First-principles data

Calculations on Hf$_3$PbO$_8$ [Immm, No. 71] (-3% biaxial strain in the (001) plane, other dimensions held) with DFT-PBEsol yield a theoretical band gap of 1.9 eV.

Calculations on Ag$_2$VPO$_6$ [C2/m, No. 12] (-2% biaxial strain in the (010) plane) with DD-r2SCANH yield a theoretical smallest direct gap of 3.695 eV.

Calculations on Ni$_2$AuSn [Fm$\bar{3}$m, No. 225] with GAM yield a lowest optical phonon at the zone centre (negative if imaginary) of 142.5 cm⁻¹.

With rev-vdW-DF2, we obtain for Co$_3$Ag$_2$Ni [C2/m, No. 12] a net magnetic moment of 0.9 μB per atom.

With DFT (LDA), we obtain for CsRbHgF6 [No. 156] (remark: doubtful: the average over energy may be far from the value at the Fermi level itself, and can even change the other way) a density of states within about 0.2 eV of the Fermi level of 1.058 states/eV per atom.

With DFT-PBEsol, we obtain for MgSc2Zn [Fm-3m] a bulk modulus of 64 GPa.

Calculations on PbHg3Te4 [P-43m] with r2SCAN50 yield a theoretical smallest direct gap of 2.957 eV.

Calculations on MgInF$_6$ [Fm$\bar{3}$m, No. 225] with DFT-PBEsol (remark: without LO-TO splitting) yield a highest zone-center phonon frequency of 557 cm⁻¹.

With DFT-HSE06, we obtain for CaMgGa2Al [I-4m2] a theoretical band gap of 0.0 eV.

With r2SCAN+D3(BJ), we obtain for ScPt2Zn3 [P6/mmm] a volume of 16 Å³ per atom.

With DFT-r2SCAN, we obtain for Sr3CaRh6Zn2 [R3m] a volume of 19 Å³ per atom.

Calculations on InAl4P5 [R3m] with DFT-r2SCAN yield a mean electron effective mass of 0.34 electron masses.